Simulation summary

cubic antiperovskite Ca3BiN | r2SCAN | clamped-ion dielectric permittivity ε(∞): 9.67 | frequency of the lowest Γ-point optical mode: 104 cm-1 | maximum phonon frequency ω_max at Γ (with NAC): 409 cm-1 | average polar-mode frequency ⟨ω⟩: 139 cm-1
SrGa2SbH2 in P1, no spin | r2SCAN | volume per atom: 20.9 Å^3/atom
Tl5S2I in P4/mbm | r2SCAN+rVV10 | formation energy: -0.46 eV per atom
Zn3ScGaO6 in R3m, #160 | r2SCAN | theoretical VBM–CBM gap: 2.14 eV
Y8C3I9 in C2/m, #12 | LDA | volume per atom: 26.7 Å^3/atom
Ca2Ga2As in P-3m1, #164 | r2SCAN, from the Fermi surface | average plasma frequency ω_p: 1.90 eV
Li5Hg3 in P4/mmm, #123 | r2SCAN, from the optical spectrum | free-carrier plasma energy: 6.91 eV
CsHgBrCl2 in P3_221, #154 | r2SCAN+rVV10 | conduction-band effective mass: 0.55 m₀